Calculated properties

Task: estimate the PBEsol on HSE06 geometries result for C on N's site in wurtzite AlN in P63mc (charge 0, spin 1/2, about Cs symmetry).
Answer: net spin on all the Al atoms 0.14 electrons, net spin on all the C atoms 0.53 electrons and net spin on all the N atoms 0.33 electrons

Task: estimate the r²SCAN on HSE06 geometries result for the C-vacancy pair (C_Al–V_Al) in corundum (alumina) (+1 charge state, S = 3/2, symmetry close to C1) (remark: a state with opposed spins is lower; the ground state is unsure).
Answer: net spin on all the Al atoms -0.05 electrons, net spin on all the C atoms 0.00 electrons and net spin on all the O atoms 3.05 electrons